formula, symmetry, system, theory, specific surface energy [J/m²]
Zr3TiO8, P1, (001) surface, DFT (r2SCAN), 1.23
orthorhombic IrCuB, "Fdd2, no. 43", (331) surface plane, DFT (r2SCAN), 2.00